First-principles data

When Sr3HfSn2O9 [P4/mmm] is calculated with CHGNet 0.3.0 (machine-learned potential), the elastic constant C44 is 59.41 GPa, the Poisson's ratio from the Hill-averaged bulk and shear moduli is 0.301, the polycrystalline P-wave velocity is 6.254 km s⁻¹, the polycrystalline shear wave velocity is 3.335 km s⁻¹ and the Debye characteristic temperature from elastic data is 459.8 K.